{"compound": "orthorhombic HfGe5", "space_group": "Cmcm", "system": "spin-paired calculation", "method": "r2SCAN", "formation energy [eV per atom]": -0.1}
{"compound": "monoclinic SrLa2MnO6", "space_group": "P21/m", "method": "r²SCAN+U", "density [g/cm³]": 6.31, "energy above competing phases [meV/atom]": 41}